La2Hf3O9 [I23], In substituting for Hf, 1 in 6 by RS-DDH (remark: doubtful) → computed maximum gap around the Fermi energy 2.548 eV
Tl2In2ZrTe4 [P-1, No. 2] by DFT (PBEsol) → excess enthalpy over a mechanical mixture of C2/m Tl4ZrTe4 and C2/m In4ZrTe4 -0.056 meV/atom
La3Fe2B2N3 [I4/mmm], (100) surface, 3.6 Å film by HSE06 hybrid DFT → magnetization M 0.6 μB per atom
Zr2V3Ir [R-3m, No. 166] by HSE06 hybrid DFT → G_VRH 85.78 GPa, polycrystalline Young's modulus (Hill) 225.0 GPa, C11 293.2 GPa, C12 132.1 GPa, C13 153.1 GPa, C33 334.5 GPa
Pb2HfRuO6(100) surface [I4/m, No. 87], d_slab = 8.5 Å by HSE06 hybrid DFT → valence band maximum below the vacuum level 5.7 eV
SrMg2Rh(001) surface [Cmcm, No. 63], d_slab = 12.0 Å by DFT-LDA → electronic density of states near the Fermi level (within about 0.2 eV) 0.440 states/eV per atom
Li2CaBr4 [C2/m, No. 12], S(Br) (3-fold site), sublattice concentration 1/20 by r2SCAN meta-GGA → net spin magnetization integrated over the cell 1 μB, largest single-site spin moment (m_max) 0.649 μB
WNiSi, thin (001)-oriented layer, around 10 Å in thickness, indices relative to the ordered structure's axes, outermost W exchanged for Ti by DFT (PBEsol) → workfunction 4.1 eV